- Ru(0001) on MoC(101̄0): r2SCAN+rVV10 work of separation 5.44 J/m2, interfacial work of adhesion (bounded above by 2γ of the metal) 5.44 J/m2, Young contact angle θY 47 degrees, film–substrate separation 1.58 Å
- Ag on Si(001): DFT (r2SCAN) interface energy per unit area 0.94 J/m2